Y2AlSi2 [Immm], under biaxial strain of +1% in the (001) plane, other dimensions fixed
functional: r²SCAN
density of states within about 0.2 eV of the Fermi energy: 0.462 states/eV per atom
strain energy: 2.635 meV atom⁻¹
half-trace of the in-plane stress tensor (compression negative): 2.028 GPa

SnGe2 [P-3m1], +0.5% (0001) biaxial strain
functional: GFN1-xTB (tight binding)
strain energy: 0.445 meV atom⁻¹
half-trace of the in-plane stress tensor (compression negative): 0.523 GPa

LiAg2SbS4 [I-4], under uniaxial strain of +0.5% in the [110] direction
functional: SOGGA11
strain energy: 0.020 meV atom⁻¹
uniaxial stress σ (positive in tension): 0.188 GPa

Mg2Zr2Au2AgZn [P-4m2]
functional: r²SCAN
density of states within about 0.2 eV of the Fermi energy: 0.270 states/eV per atom

CrFe2Si [I4/mmm]
functional: optPBE-vdW
density of states within about 0.4 eV of the Fermi energy: 1.032 states/eV per atom
spin polarization P close to the Fermi level: 78.14 %
maximum local spin moment: 1.334 μB

LiPdIn2 [Fm-3m]
functional: PET-OMAD-S (machine-learned potential)
V/N: 17.3 Å³ per atom

ordered Ba0.75Ca0.25Se [P4/mmm], under uniaxial strain of -4.5% in the [110] direction
functional: r2SCAN+D3(BJ)-ATM
lowest zone-centre optic mode frequency (negative when imaginary): 37.54 1/cm
ε∞ (isotropic average): 4.965
directionally averaged long-wavelength refractive index: 2.228

Mn4HgSeTe4 [I-4]
functional: GGA-PBEsol
remark: not the ground state
net spin moment: 1.96 μB per atom

Sr2AgZn [Amm2]
functional: r²SCAN
density of states within about 0.2 eV of the Fermi energy: 0.663 states/eV per atom
average electron speed at the Fermi level: 4.429 10⁵ m/s
Drude plasma energy ħω_p averaged over directions: 3.900 eV
orientationally averaged ρλ figure of merit: 19.70 10⁻¹⁶ Ω m²

ZrTiNb2N4 [Pmmm]
functional: HSE
remark: doubtful: it includes the strain energy of another functional's geometry
formation energy from the elements: -1.41 eV/atom

Mo2GaC MAX phase, under uniaxial strain of -2% in the [1-100] direction
functional: r²SCAN
density of states within about 0.2 eV of the Fermi energy: 0.522 states/eV per atom
strain energy: 3.540 meV atom⁻¹
uniaxial stress σ (positive in tension): -4.473 GPa

CaYNO [P4/mmm]
functional: r²SCAN
V/N: 14.3 Å³ per atom